Computed values

At the HSE06 on r2SCAN geometries level, an additional antimony atom in the amorphous Al2O3 matrix (charge q = +3, EF − E_VBM = Eg/2, mean of the per-cell minimum-energy sites) (remark: not checked against measurements; a learned potential made the glass) shows a solution energy (against a free Sb atom) of 0.48 eV.
At the DFT (PBEsol) level, the perovskite compound CaTiO3 (film orientation (001), biaxial strain 0%, space group Pnma (No. 62), pseudocubic frame with a ≤ b) (remark: the same calculation in r2SCAN+rVV10 missed its lab check; r2SCAN+rVV10 missed a lab check of how strain shifts anatase's soft mode) shows a soft-mode frequency along a of 38 cm-1, a soft-mode frequency along b of 40 cm-1, a soft-mode frequency along c of 38 cm-1, a soft-mode share of the ionic permittivity along a of 0.49, a soft-mode share of the ionic permittivity along b of 0.90 and a soft-mode share of the ionic permittivity along c of 0.86.